DFT results

| Formula | Symmetry | Case | Method | Remark | Result |
|---|---|---|---|---|---|
| TaCl4(ads) → TaCl3(ads) + Cl(ads) on Si-terminated TaSi2(10-12) | - | - | RPBE//rev-vdW-DF2 | the top lies below the separated reactants or products | reaction barrier measured from the adsorbed reactant -0.03 eV |
| hydrogen-terminated silicon (111) with one Si-H bond per top-layer atom | - | etch step (*Si)3Si• + FNO(g) → (*Si)3SiF + NO(g) (the dangling bond taking F from FNO), 1.15 nm² supercell | r2SCAN+rVV10 | its k-points omit Γ, so the gap may be too wide | highest occupied orbital energy of the initial slab on the absolute vacuum scale -5.06 eV; slab LUMO energy vs. vacuum before the reaction step -3.96 eV |
| polar orthorhombic (Pca21) Hf0.5Zr0.5O2 with Y on 3.12% of the cation sites, Sc on 3.12% of the cation sites and compensating vacancies on 1.56% of the O sites | - | stress-free, one quasi-random Hf15Zr15YScO63 cell, uniform polarization reversal with the polar and spacer layers swapping roles | DFT (r2SCAN) | not checked against measurements; another path to the same state is lower | switching barrier E_b 77.8 meV per formula unit |
| Nb2N | P-31m | dissolved Ni, rich limits set by the pure elements or spontaneous vacancies, ignoring other compounds | optB86b-vdW on r2SCAN geometries | not checked against measurements | equilibrium interstitial diffusion activation energy Q in the Nb-rich limit, measured from its lowest-energy site 2.16 eV; equilibrium interstitial diffusion activation energy Q in the N-rich limit, measured from its lowest-energy site 3.70 eV |
| initially bare amorphous InGaZnO4, after adsorbing 3.4 HBr per nm² | - | 1.16 nm² cell | r2SCAN+rVV10 | a rebuilt layer, which a real surface needn't reach; from a provisional projection; one patch of a glass that a learned potential made | baseline mean ICOHP per surviving Zn–O back bond, prior to modification, surface Zn that goes on to bond 1 added Br -2.01 eV; ⟨ICOHP⟩ of intact Zn–O backbonds, after modification, surface Zn with 1 added Br -1.82 eV |
| Ruddlesden-Popper phase Sr4Ti3O10 with 4 Ca substituted for Sr in a cell of 2 formula units | - | lowest arrangement found, stress-free, space group Aea2 | DD-PBE0 on r2SCAN+rVV10 geometries | not checked against measurements; the Ruddlesden-Popper cell can't hold tilts that may lower it | calculated band gap 3.64 eV |
| isolated neutral Nb–Bi atom pair | - | lowest potential curve found, separated-atom asymptote set to zero | scalar-relativistic LDA | not checked against measurements | pair potential V(r) at r = 0.4 Å 7769.9 eV; pair potential V(r) at r = 0.45 Å 5436.4 eV; pair potential V(r) at r = 0.5 Å 3903.9 eV; pair potential V(r) at r = 0.6 Å 2162.3 eV; pair potential V(r) at r = 0.7 Å 1265.8 eV; pair potential V(r) at r = 0.8 Å 756.0 eV |
| Zn segregant at the Ti-terminated Ru(0001)/TiN(111) coincidence interface | - | 1 solute per 1.01 nm², 16:13 surface unit cell match, twist angle 13.9°, TiN strain 0.3% and 0.3% | DFT (PBEsol) | not checked against measurements; an idealized interface, with no sites tried inside the TiN | solute segregation energy to the lowest-energy site from a substitutional site in bulk Ru (negative if bound) -0.61 eV |